Calculated properties

At the DFT-HSE06 level, MgYGaO4 in No. 74 shows a computed lowest direct band-gap energy E_dir of 4.339 eV.

At the DFT-HSE06 level, Ga2AlPSb2 in No. 119 (on the lattice of Ga2AlPAs2) shows a computed lowest direct band-gap energy E_dir of 1.048 eV.